{"formula": "Al₂Ga₂PSb₃", "sg": "#38", "xc": "r²SCAN", "highest Γ-point phonon frequency of the simulation cell [1/cm]": 383.1}
{"formula": "C₃N₂Ti₈", "sg": "#12", "case": "Nb dopant on a Ti site (next to 3 C and 1 N), 1 in every 16 substituted", "xc": "r²SCAN", "unit-cell parameter a [Å]": 10.52, "b [Å]": 6.054, "length of lattice vector c [Å]": 5.278, "average bond length at the dopant site (4 nearest neighbors) [Å]": 2.182, "relative variation of the volume per atom [%]": 0.527}